With HSE06-D3(BJ)//r2SCAN+rVV10, we obtain for the reaction SiH4 → SiH3* + H* (dissociative adsorption) on clean m-HfO$_2$($\bar{1}$11) (cell area 1.31 nm²) (remark: not checked against measurements) a pre-reaction adsorption energy (negative = energetically favorable) of -0.93 eV, an energy of reaction from isolated reactants to product of -0.94 eV and a ΔE$_{rxn}$ relative to the separated reactants, best site found of -1.07 eV.
Calculations on the band of the antisymmetric Ru-O stretch of O bonded to Hf and three Ru (2 modes per cell) at the reacting site after the step Hf(NMe2)4 → Hf(NMe2)3* + NMe2* on Ru(0001) with a (2×2) O adlayer at quarter-monolayer coverage in hcp hollows (1.0 nm² surface cell) with r2SCAN+rVV10 (remark: the product may have lower forms) yield an average length of the bonds undergoing the stretching vibration of 2.099 Å, a k$_∥$ (Cartesian, interatomic, along the bond) of 5.5 eV/Å² and a relative contribution of the named vibration to the band of 45 %.
With r2SCAN ΔSCF on r2SCAN+rVV10 geometries, we obtain for a C atom (in a molecule with no bond to the surface; bonded to 3 H and C; one of 2 alike) of intact adsorbed SiHMe(OEt)2 on α-cristobalite SiO2(101) with 4.9 single silanols per nm² (coverage 0.61 per nm²) (remark: its lab check passed, but had no case like this) a C 1s core-level binding energy (CLBE, from the surface's pre-adsorption vacuum level, aligned to one measured peak) of 290.55 eV.
Calculations on the reaction Ti(acnac)2* + Hacnac(g) → Ti(acnac)3* + H* (on O) (acnac = 4-iminopent-2-en-2-olate) at a top Ti atom (originally bonded to 5 O) on clean anatase TiO$_2$(101) (1.55 nm² supercell) with HSE06-D3(BJ)//r2SCAN+rVV10 (remark: not checked against measurements; a state may be metastable; crowded by its periodic images) yield a reaction energy of the ligand's uptake of -0.80 eV.
With r2SCAN molecular dynamics, we obtain for one impact of a neutral 25 eV Ne atom on Si(100)-(2×1), with one H on each dimer atom (incident along the normal, on a line that passes 1.92 Å from Si 1.2 Å below the top and 0.14 Å from Si 2.5 Å below the top, slab at 0 K, depths below the host's highest atom, negative above it) (remark: one trajectory, not a mean) a lattice kinetic energy of the slab at time 217.2 fs of 5.99 eV and a lattice kinetic energy of the slab at time 259 fs of 5.55 eV.
Calculations on the reaction RhH(PF3)4* → Rh(PF3)4* + H* on Rh(111) precovered with 7.6 O per nm² (1.57 nm² cell) with harmonic transition-state theory on r2SCAN+rVV10//rev-vdW-DF2 (remark: the same calculation in rev-vdW-DF2 missed its lab check on clean surfaces' barriers; the layer has a lower arrangement that the search missed; the search may have missed a lower arrangement of the layer; the slab's lower magnetic state isn't used; may be too fast, as any rise to the separated fragments isn't counted) yield a base-10 logarithm of the reaction probability per incident gas molecule at 300 °C, if not blocked by the layer of -4.5.
With PBEsol at r2SCAN's lattice, we obtain for the C–vacancy complex (C$_{\mathrm{B}}$–V$_{\mathrm{B}}$) in cubic boron nitride (charge -2, Cs symmetry, atom: the defect's C, with 4 N as neighbours) a largest wavenumber from the one-atom partial Hessian (rest of the lattice frozen) of 1035 cm-1.
With HSE06 on r2SCAN geometries, we obtain for an In atom (bonded to 6 O; 3.99 Å from the defect) at interstitial H (charge -1; as H on metal; nearest metals Zn at 1.6 Å, Zn at 1.8 Å, Zn at 3.0 Å, Zn at 3.6 Å and Ga at 3.7 Å) in amorphous In-Ga-Zn oxide (In:Ga:Zn = 3:1:2) (remark: such values missed their lab check, which had only other elements; a learned potential made the glass; usually not the lowest form at this charge; includes a lasting rearrangement of the glass) a QCC C_Q for In-115 of -334 MHz.